Calculated properties

Tl5AgSe3 (space group P-62m) | DFT-r2SCAN (remark: doubtful: it includes the strain energy of another functional's geometry) | E_form -0.27 eV per atom
Al3NPSb (space group P3m1) | LAK | E_form -0.31 eV per atom
Sc2InGaN4 (space group Cmmm) | PET-OMat-S (machine-learned potential) | E_form -0.86 eV per atom
HfZrCN (space group P3m1) | DFT-PBE | E_form -1.23 eV per atom
NbWS2Se2 (space group P-6m2) | PBE+D3(BJ) | E_form -0.85 eV per atom
CuFeBr4 (space group Cmmm) | DFT-PBE (remark: doubtful: it includes the strain energy of another functional's geometry) | E_form -0.44 eV per atom
ZrSiC2 (space group P3m1) | DFT (LDA) (remark: doubtful: it includes the strain energy of another functional's geometry) | E_form 0.01 eV per atom
InGaO2 (space group P4mm) | rev-vdW-DF2 | E_form -1.15 eV per atom
AgC12 (space group P6/mmm) | DFT-r2SCAN (remark: doubtful: it includes the strain energy of another functional's geometry) | E_form 0.08 eV per atom
SnZnTe2 (space group P4/mmm) | DFT (LDA) | E_form 0.15 eV per atom
selenium monosulfide (space group C2), C2 chemical order, 100% hetero-pairs | PBEsol+D3 | E_form -0.03 eV per atom
MgGa2As2 (space group Cmmm) | DFT-PBEsol (remark: doubtful: it includes the strain energy of another functional's geometry) | E_form 0.11 eV per atom
TaMo2Si6 (space group C222) | DFT-PBE | E_form -0.45 eV per atom
TaW7N8 (space group Fmm2) | LAK (remark: doubtful: it includes the strain energy of another functional's geometry) | E_form -0.14 eV per atom
GeBiInSe4 (space group I-4m2) | optB88-vdW | E_form -0.27 eV per atom
LuAuSn (space group F-43m) | SevenNet-0 (machine-learned potential) | E_form -0.83 eV per atom
TaNb4N5 (space group P-6m2) | DFT-PBE (remark: doubtful: it includes the strain energy of another functional's geometry) | E_form -1.16 eV per atom
Ag2PbGeS4 (space group Ama2) | PET-MAD-S 1.6 (machine-learned potential) | E_form -0.30 eV per atom [expt.: Ag2PbGeS4 (phase not stated): formation enthalpy = -303.6 kJ/mol (298 K, saturated solid solution based on the compound, extrapolated from 240-290 C, EMF)]
Cs2ClBr (space group Fm-3m) | SevenNet-l3i5 (machine-learned potential) | E_form -1.88 eV per atom
stannite-type Ag2ZnGeS4 | DFT-PBE | E_form -0.36 eV per atom [expt.: Ag2ZnGeS4 (phase not stated): formation enthalpy = -449.2 kJ/mol (298.15 K, from equilibrium with GeS, GeS2 and ZnS, extrapolated from about 500 K, EMF of galvanic cells)]
In4Sb3P (space group P-43m) | DFT (LDA) | E_form -0.08 eV per atom
TiMo3Te8 (space group P-6m2) | vdW-DF-cx (remark: doubtful: it includes the strain energy of another functional's geometry) | E_form -0.34 eV per atom
TaNbC (space group P3m1) | DFT-PBE | E_form -0.61 eV per atom
Ge2Ga2O5 (space group P-3m1) | r2SCAN+rVV10 | E_form -1.27 eV per atom